crystal  space group  system  theory  result
ordered CuInSe₀.₅S₁.₅  C2  -  DFT (PBEsol)  shear modulus (Hill average) 25.67 GPa; Young's modulus (Hill average) 68.88 GPa; highest zone-centre vibration of the computed cell 311.0 cm⁻¹; energy of mixing from CuInSe2 and CuInS2 in the I-42d structure 2.080 meV/atom; Poisson's ratio (Hill average) 0.342; longitudinal speed of sound in a polycrystal 4.564 km/s
Ba3SrIn4P4  I4mm  -  DFT (r2SCAN)  density of states within about 0.4 eV of the Fermi level 0.254 states/eV per atom; shear modulus (Hill average) 19.02 GPa; Young's modulus (Hill average) 48.02 GPa; highest zone-centre vibration of the computed cell 329.9 cm⁻¹; energy of mixing from SrInP and BaInP in the P4/nmm structure 10.50 meV/atom; Poisson's ratio (Hill average) 0.262
AgCu₇  Fmmm  Au_Cu center (site 2 of 3), 1 in 28  DFT (PBEsol)  density of states within about 0.4 eV of the Fermi level 0.296 states/eV per atom
HfNbRh6  P-6m2  Au substituting for Rh (site 2 of 2), 1 in 18  hybrid DFT (HSE06)  density of states within about 0.4 eV of the Fermi level 0.599 states/eV per atom
Ca₈Sb₅Te  I-4  -  DFT (r2SCAN)  lattice constant a 9.470 Å; lattice constant c 9.489 Å
CoCuAl  P3m1  Co_Al (q = 0) center, 27-atom cell, from the pure elements  DFT (PBEsol)  defect formation energy -0.31 eV
Pd3Te2  Cmcm  (110) surface, 14.8 Å film  DFT (PBEsol)  surface energy 0.85 J/m2
CaCo₄In₆  I-42m  -  vdW-DF-C09  calculated band gap 0.00 eV